Simulation summary

initially clean GaAs(110) after adsorption of 4.4 F atoms per nm², removal of one surface atom as AsF3(g), in-plane supercell area: 1.35 nm2 by RPBE//r2SCAN+rVV10 (remark: not checked against measurements; a rebuilt layer, which a real surface needn't reach; an upper bound) → removal energy (at the easiest site found, with any ligands taken from the surface) 2.85 eV
(10-10) surface of GaN, capped with one OH per top-layer Ga and one H per top-layer N, after uptake of 4.1 HF per nm², removal of one surface atom as GaF3(g), in-plane supercell area: 0.99 nm2 by rev-vdW-DF2//r2SCAN+rVV10 (remark: not checked against measurements; a rebuilt layer, which a real surface needn't reach; an upper bound) → removal energy (at the easiest site found, with any ligands taken from the surface) 5.65 eV
clean SrO-terminated tetragonal SrTiO3(001) surface after substitution of 5.0 O nm⁻² by 2 Br each, removal of one surface atom as SrBr2(g), in-plane supercell area: 1.21 nm2 by rev-vdW-DF2//r2SCAN+rVV10 (remark: not checked against measurements; a rebuilt layer, which a real surface needn't reach; an upper bound) → removal energy (at the easiest site found, with any ligands taken from the surface) 3.10 eV
I adsorbed on clean Ge(100)-p(2×2) with tilted dimers, 3.1 atoms/nm², removal of one surface atom as GeI2(g), in-plane supercell area: 1.28 nm2 by RPBE//r2SCAN+rVV10 (remark: not checked against measurements; an upper bound) → removal energy (at the easiest site found, with any ligands taken from the surface) 2.28 eV
initially bare Si(100), with buckled dimers (p(2×2)), after adsorbing 10.2 S per nm², removal of one surface atom as Si(g), 1.18 nm² cell by RPBE//r2SCAN+rVV10 (remark: not checked against measurements; a rebuilt layer, which a real surface needn't reach; an upper bound) → removal energy (at the easiest site found, with any ligands taken from the surface) 5.44 eV
α-Al2O3(1-102) following HF adsorption on the bare surface to θ = 12.3 nm⁻², removal of one surface atom as H2O(g), in-plane supercell area: 1.22 nm2 by rev-vdW-DF2//r2SCAN+rVV10 (remark: not checked against measurements; a rebuilt layer, which a real surface needn't reach; an upper bound) → removal energy (at the easiest site found, with any ligands taken from the surface) 0.80 eV
initially bare Nb(110), after adsorbing 13.0 H per nm², removal of one surface atom as Nb(g), 0.92 nm² cell by RPBE//r2SCAN+rVV10 (remark: not checked against measurements; an upper bound) → removal energy (at the easiest site found, with any ligands taken from the surface) 7.98 eV
4H-SiC(11-20), clean before adsorbing 3.7 Cl nm⁻², removal of one surface atom as SiCl(g), in-plane supercell area: 1.07 nm2 by RPBE//r2SCAN+rVV10 (remark: not checked against measurements; an upper bound) → removal energy (at the easiest site found, with any ligands taken from the surface) 3.78 eV
HBr/Y2O3(111) (bixbyite phase, coverage 9.3 nm⁻², clean starting surface), removal of one surface atom as H2O(g), in-plane supercell area: 1.94 nm2 by r2SCAN+rVV10 (remark: not checked against measurements; a rebuilt layer, which a real surface needn't reach; an upper bound) → removal energy (at the easiest site found, with any ligands taken from the surface) 0.74 eV
initially bare Au(100), after adsorbing 23.8 F per nm², removal of one surface atom as AuF(g), 1.34 nm² cell by RPBE//r2SCAN+rVV10 (remark: not checked against measurements; a rebuilt layer, which a real surface needn't reach; an upper bound) → removal energy (at the easiest site found, with any ligands taken from the surface) 2.32 eV
HF-adsorbed fluorinated m-HfO2(-111) (rearranged, with surface F, 1.5 HF/nm²), removal of one surface atom as HfF4(g), in-plane supercell area: 1.31 nm2 by HSE06//r2SCAN+rVV10 (remark: not checked against measurements; a rebuilt layer, which a real surface needn't reach; an upper bound) → removal energy (at the easiest site found, with any ligands taken from the surface) 2.10 eV